## Cl1 Cs2 F6 Ta1 (C2/m)
r2SCAN results
nearest neighbours (Ta–F): 1.90 Å
nearest neighbours (Cs–F): 3.17 Å
nearest neighbours (Cs–Cl): 3.56 Å

## RbTl2UBr6 (R3)
r²SCAN+U results
nearest neighbours (U–Br): 2.93 Å
nearest neighbours (Tl–Br): 3.29 Å
nearest neighbours (Rb–Br): 3.36 Å

## As1 Hf9 W4 (P63/mmc)
r2SCAN results
nearest neighbours (W–W): 2.72 Å
nearest neighbours (Hf–As): 2.73 Å
nearest neighbours (Hf–W): 2.88 Å

## Sr3Po2Se (P-3m1)
r²SCAN+rVV10 results
nearest neighbours (Sr–Se): 3.20 Å
nearest neighbours (Sr–Po): 3.37 Å

## Ag3 F10 K4 (I4/mmm)
r2SCAN results
nearest neighbours (Ag–F): 2.15 Å
nearest neighbours (K–F): 2.55 Å

## Ge1 Ni9 Ti2 (P4/mmm)
r2SCAN results
nearest neighbours (Ni–Ge): 2.50 Å
nearest neighbours (Ni–Ni): 2.50 Å
nearest neighbours (Ti–Ni): 2.52 Å

## Fe2 I8 Ni1 (C2/m)
r²SCAN+U+rVV10 results
nearest neighbours (Fe–I): 2.50 Å
nearest neighbours (Ni–I): 2.78 Å

## KLiSnCl6 (P-31c)
r²SCAN+rVV10 results
nearest neighbours (Sn–Cl): 2.45 Å
nearest neighbours (Li–Cl): 2.54 Å
nearest neighbours (K–Cl): 3.08 Å

## Cs1 Np2 Rb3 Te6 (C2/m)
r²SCAN+rVV10 results
nearest neighbours (Np–Te): 2.94 Å
nearest neighbours (Rb–Te): 3.45 Å
nearest neighbours (Cs–Te): 3.63 Å

## SrAu3Ga2 (C2/m)
r2SCAN results
nearest neighbours (Au–Ga): 2.51 Å
nearest neighbours (Sr–Au): 3.29 Å
nearest neighbours (Sr–Ga): 3.30 Å

## Ca2 Ga1 Pt2 Zn3 (Cm)
r2SCAN results
nearest neighbours (Pt–Ga): 2.57 Å
nearest neighbours (Pt–Zn): 2.57 Å
nearest neighbours (Ca–Pt): 2.87 Å

## Hf1 Rh2 Sn1 (I4/mmm)
r2SCAN results
nearest neighbours (Rh–Hf): 2.82 Å
nearest neighbours (Rh–Sn): 2.82 Å

## CuTiF6 (P-1)
r²SCAN+U results
nearest neighbours (Ti–F): 1.84 Å
nearest neighbours (Cu–F): 1.93 Å

## Al2 Ga1 Ru3 (Cmmm)
r2SCAN results
nearest neighbours (Ru–Al): 2.58 Å
nearest neighbours (Ru–Ga): 2.58 Å

## Sr4InS5 (I4)
r²SCAN+rVV10 results
nearest neighbours (In–S): 2.82 Å
nearest neighbours (Sr–S): 2.96 Å

## Fe4 Ti1 Zr1 (P-3m1)
r2SCAN results
nearest neighbours (Fe–Fe): 2.43 Å
nearest neighbours (Ti–Fe): 2.77 Å
nearest neighbours (Zr–Fe): 2.90 Å